With HSE06, we obtain for F(i) in cadmium telluride (CdTe) (in the lowest form on its migration path) (remark: not checked against measurements) an isotropic principal value of the elastic dipole (positive if it expands the crystal) (charge -1, Fermi level at the valence band top) of -0.3 eV.
With rev-vdW-DF2, we obtain for the reaction Ni(iPr-amd)2(g) + Al(C2H5)3(g) → NiAl(s) + HiPr-amd(g) + CH3CHCH2(g) + CH3CCH(g) + CH3CN(g) + 3 C2H4(g) + 3 H2(g) + 1/2 N2(g) (HiPr-amd: N,N'-diisopropylacetamidine, iPr-amd: N,N'-diisopropylacetamidinate) (remark: this method missed its lab check, putting depositions too far uphill) an electronic reaction energy of 4.96 eV, a reaction free energy with each gas at 1 bar (200 °C) of -2.14 eV, a reaction free energy with each gas at 1 bar (300 °C) of -3.40 eV and a reaction free energy with each gas at 1 bar (400 °C) of -4.65 eV.
Calculations on the reaction O-Sn(iPr)(NMe2)2* + H2O → O-Sn(iPr)(NMe2)(OH)* + HNMe2 (co-reactant's ligand exchange; following O-H* + Sn(iPr)(NMe2)3 → O-Sn(iPr)(NMe2)2* + HNMe2; the grafted Sn is bonded to one O and two OH of the surface) on hydroxylated β-Ga2O3(010), with 5.8 terminal OH and 5.8 bridging OH per nm² (1.37 nm² cell) with transition-state theory on HSE06-D3(BJ)//r2SCAN+rVV10 (remark: r2SCAN+rVV10 missed its lab check on barriers; a barrierless path may exist; a higher saddle may lie on the way; the barrier may be largely the molecule's release from another site; the products lie above the transition state; the reference surface relaxed to a lower form) yield a log10 of the rate of crossing the barrier in s⁻¹ (from the gas at 1 Torr, per free site, 200 °C) of 1.9, a log10 of the rate of crossing the barrier in s⁻¹ (from the gas at 1 Torr, per free site, 300 °C) of 1.7, a log10 of the rate of crossing the barrier in s⁻¹ (from the gas at 1 Torr, per free site, 400 °C) of 1.6, a log10 of the rate constant of crossing the barrier in s⁻¹ (from the adsorbed state, 100 °C) of 1.9, a log10 of the rate constant of crossing the barrier in s⁻¹ (from the adsorbed state, 200 °C) of 4.1 and a log10 of the rate constant of crossing the barrier in s⁻¹ (from the adsorbed state, 300 °C) of 5.5.
With ωB97X-D3(BJ), we obtain for the gas-phase ligand exchange SiBr4 + Al(N(CH3)2)3 → SiBr3N(CH3)2 + Al(N(CH3)2)2Br a reaction entropy at 298 K and 1 bar of 35.1 J/(mol K) and a zero-point contribution to the reaction enthalpy of 3.0 kJ/mol.
With CCSD(T)//PBE0-D3(BJ), we obtain for the gas-phase reaction RhF3 + H2 → RhHF2 + HF (remark: not checked against measurements; the program warned about an electronic state; oxidative addition wasn't searched) an activation enthalpy at 298 K (one step, from separated reactants) of 29.7 kJ/mol.
With r²SCAN, we obtain for an O atom (bonded to 1 In, 1 Ga and 2 Zn; 2.80 Å from the defect) at interstitial H (charge +1; as a hydroxyl; nearest metals Ga at 2.3 Å, Ga at 2.6 Å, In at 2.8 Å, Zn at 2.9 Å and In at 3.0 Å) in InGaZnO4 quenched into the amorphous state at 3 K ps⁻¹ (remark: not checked against measurements; a learned potential made the glass; includes a lasting rearrangement of the glass; without the cell's charged background, about 0.2 eV higher per unit of positive charge; with the core hole its sign may differ) an initial-state O 1s binding-energy shift (relative to its element's mean in the defect-free film) of 0.01 eV and an initial-state O 1s binding-energy shift (relative to the same atom without the defect) of -0.01 eV.
Calculations on an O atom (bonded to 3 Ga; 3.89 Å from the defect) at interstitial H (charge -1; as a hydroxyl; nearest metals Ga at 2.4 Å, Ga at 2.6 Å, Ga at 2.7 Å, Zn at 3.0 Å and Ga at 3.2 Å) in a-GaZnO (Ga:Zn = 5:1) with LAK on r2SCAN geometries (remark: such values missed their lab check; a learned potential made the glass; metals trap two of the electrons) yield a quadrupole coupling C_Q of ¹⁷O of 4.45 MHz.
Calculations on an F atom (bonded to Si, and to Mo of the surface) of intact adsorbed SiMe3F on bare Mo(110) (coverage 0.89 per nm²) with r2SCAN ΔSCF on r2SCAN+rVV10 geometries (remark: its lab check passed, but had no case like this; at best metastable, as a reacted form is lower) yield a core-level F 1s binding energy (from the Fermi level, calibrated to one measured line) of 686.59 eV.
Calculations on the aqueous cleavage of the Si-N bond of SiF3-N(CH3)2 (a cluster model of SiCN) by F⁻ (3 further explicit waters, etchant at 1 mol/L, associative path) with DLPNO-CCSD(T)/CBS//B3LYP-D4 plus ωB97M-V/SMD solvation (remark: this method missed its lab check; rough, as its top isn't a saddle; ωB97M-V's Si-N barriers are far below those from measured etch rates) yield a Gibbs energy barrier at 25 °C (largest rise from the reactants or any minimum reached first) of 42.0 kJ/mol and a log10 of the Eyring rate per bond in s⁻¹ (25 °C, 1 mol/L of etchant) of 5.4.
With r2SCAN with HSE06 band edges, we obtain for Mo(i) in silicon carbodiimide nitride (Si2CN4) (Aea2) (remark: a lower state may be missing; less sure for a partly filled d or f shell; the host's gap may be too narrow) a transition level above valence band (+1/0) of 2.14 eV, a transition level below conduction band (+1/0) of 3.63 eV, a transition level above valence band (0/-1) of 3.73 eV and a transition level below conduction band (0/-1) of 2.04 eV.
With rev-vdW-DF2, we obtain for H–H bond cleavage (H2* → 2 H*) on Rh(211) at a Cp precoverage of 2.2 per nm² (1.78 nm² cell) (remark: this method missed its lab check on clean surfaces' barriers; the layer rearranges into a higher form than its reference, and a lower one may exist) a reverse activation barrier from the separately adsorbed products of 0.98 eV and an energy of the transition state relative to the gas-phase reactant of 0.00 eV.
Calculations on the band of the C-C stretch of CH3 bonded to C (mixed with the rock of CH3 bonded to C; the higher in wavenumber of 2 such; 2 modes per cell) at the reacting site after the step N-H* + Hf(NEtMe)4 → N-Hf(NEtMe)3* + HNEtMe on β-Si3N4(0001) with 6.0 NH2/nm² and 6.0 NH/nm² (1.5 nm² cell) with rev-vdW-DF2 (remark: the product may have lower forms) yield a mean length of the stretching bonds of 1.535 Å.
Calculations on the band of the O-H stretch of hydrogen-bonded OH bonded to two Hf (3 modes per cell) at the reacting site before the step O-H* + MoO2Cl2 → O-MoO2Cl* + HCl on hydroxylated (001) surface of monoclinic HfO2 with 7.6 bridging OH groups per nm² (1.1 nm² cell) with GGA-PBEsol yield a mean length of the stretching bonds of 1.002 Å.
With r²SCAN, we obtain for Cu on Al's site in Ga3AlP4 (P-43m) (an ordered alloy) a Bader charge of the Cu atom (defect charge +1) of 0.39 e and a Bader charge of the Cu atom (defect charge -2) of 0.26 e.
Calculations on a vacancy of O next to interstitial H in wurtzite BeO (P63mc) (charge -3, C1 symmetry) with PBEsol at r2SCAN's lattice yield a bond length H-Be (the shortest at the defect, 104-site cell, one k-point) of 1.370 Å.
Calculations on the aqueous-phase F⁻ attack that cleaves the Si–N bond of the SiN_x model cluster Si(NH2)3-NH2 (1 further explicit water, etchant at 1 mol/L, associative path) with ωB97M-V/SMD//B3LYP-D4 (remark: this method missed its lab check; the change with temperature is unreliable; with so few waters the barrier may be far off; ωB97M-V's Si-N barriers are far below those from measured etch rates) yield a Gibbs energy barrier at 80 °C (largest rise from the reactants or any minimum reached first) of 61.3 kJ/mol and a log10 of the Eyring rate per bond in s⁻¹ (80 °C, 1 mol/L of etchant) of 3.8.
Calculations on Os on Ti's site in rutile TiO2 (P42/mnm) (charge +2, spin 1, about C2h symmetry) with HSE06 yield a net spin on all the O atoms of 0.59 electrons, a net spin on all the Os atoms of 1.33 electrons and a net spin on all the Ti atoms of 0.08 electrons.
With GGA-PBEsol, we obtain for vacancy-assisted diffusion of substitutional hafnium on germanium sites in rutile germanium dioxide (path: the lowest for long-range travel along one line, charge -4) (remark: a rival form or path lies close; not checked against measurements) a migration volume (positive if pressure raises the barrier) of 0.6 Å³, a slope of the migration barrier with tensile biaxial strain in the (001) plane of 91 meV/%, a slope of the migration barrier with tensile strain under uniaxial stress along [100] (minimum over orientations) of -29 meV/% and a slope of the migration barrier with tensile strain under uniaxial stress along [100] (maximum over orientations) of 74 meV/%.
Calculations on Sn interstitial in a-LaAlO3 (charge 0, mean over cells' lowest sites) with r²SCAN (remark: not checked against measurements; a learned potential made the glass) yield a solution energy (against bulk Sn) of 2.44 eV and a solution energy (against a free Sn atom) of -0.69 eV.
With ωB97X-D3(BJ), we obtain for SiH(CH3)(NH2)2 + NH3 → SiH(NH2)3 + CH4 (gas-phase protonolysis) a Si-N distance (new bond in the first product) of 1.72 Å, a Si-N Mayer bond order (new bond in the first product) of 1.16, a Hirshfeld charge on the Si in the first product of 0.42 e, a H-C distance (new bond in the second product) of 1.10 Å and a H-C Mayer bond order (new bond in the second product) of 1.00.
With DD-PBE0 on HSE06 geometries, we obtain for Ca(Al)–Sc(Al) in aluminum nitride (AlN) (charge 0, spin 1/2, about C1 symmetry, nucleus: Ca with 4 N at 2.18 to 2.23 Å, part of the defect, 2.23 Å from the atom with the most spin) (remark: the isotropic part lacks core polarization) an isotropic ⁴³Ca hyperfine coupling a of -13.5 MHz and an axial ⁴³Ca hyperfine coupling b (A∥ = a + 2b) of -8.14 MHz.
With harmonic transition-state theory on r2SCAN+rVV10//rev-vdW-DF2, we obtain for adsorbed Al(CH3)3 splitting into adsorbed Al(CH3)2 and adsorbed CH3 on the Al-terminated (110) facet of Al3Ti, precovered with 3.6 N(CH3)2 nm⁻² (1.4 nm² cell) (remark: the same calculation in rev-vdW-DF2 missed its lab check on clean surfaces' barriers; the layer rearranges into a higher form than its reference, and a lower one may exist; an adsorbed state may be short-lived; the barrier may be far too high, as the top wasn't joined to the reactant; no saddle, as the path falls straight to the products; further bonds break past the saddle) a log10 of the backward rate constant in s⁻¹ (300 °C, per site at unit coverages) of 2.7.
Calculations on interstitial O near the interface of Al2O3 on GaN(0001) (2.2 Å into the GaN from interface 1, the Ga face, (0001), of GaN against Al2O3, bonded to 4 Ga at charge +2, bonded to 3 Ga at charge -2) with HSE06 (remark: one site in one model; includes a wider rearrangement of the stack; the defect moves or rebonds away from this site; its depth differs with its charge; this method missed its lab check) yield a transition level above valence band of amorphous Al2O3 (+1/0) of 2.28 eV and a transition level below conduction band of amorphous Al2O3 (+1/0) of 3.16 eV.
With HSE06 on r2SCAN geometries, we obtain for indium-doped Si3Ge (P-4m2) containing 3.8×10²⁰ cm⁻³ of substitutional In_Ge (3.12% of that sublattice) (ordered alloy, periodic array of neutral dopants, at the undoped r2SCAN lattice, no spin-orbit coupling) (remark: this method missed its lab check) an optical effective mass along c (undoped host with as many holes in rigid bands) of 0.329 m_e and an optical effective mass perpendicular to c (undoped host with as many holes in rigid bands) of 0.333 m_e.